Hf2Ti4In2C (space group I4/mmm), (101) slab, 14.7 Å slab; r2SCAN+SOC (remark: doubtful: it includes the strain energy of another functional's geometry); surface energy: 1.73 J/m²
Zn3V2O8 (space group Cmce), H substituting for O (4-fold site), 1 in 16; DFT (PBEsol); net spin moment of the cell: 1 μB; largest spin moment on one atom: 0.399 μB
CrRh2 (space group Cmcm), (010) surface, 20.5 Å film; hybrid DFT (HSE06); density of states within about 0.2 eV of the Fermi level: 0.790 states/eV per atom
CaAl2Se4 (space group I422); HISS; calculated band gap: 4.23 eV
Ru2Rh3CoAl6 (space group I4/mmm), neutral Ru-on-Al antisite (next to 4 Rh and 4 Ru), 24-atom cell; DFT (r2SCAN) (remark: doubtful); net spin moment of the cell: 2.715 μB
NaLi2AgI4 (space group I-42m), (100) slab, 13.2 Å slab; DFT (r2SCAN); electron affinity: 3.06 eV
GaAl4As3Sb2 (space group I-4m2), Sn_Al (site 1 of 2), substitution level 1/20; DFT (PBEsol); calculated widest gap near the Fermi level: 0.605 eV; calculated gap between filled and empty levels: 0.000 eV
AgHg2TlS4 (space group I-42m), Cd_Hg, substitution level 1/8; DFT (PBEsol); substitution energy: -0.85 eV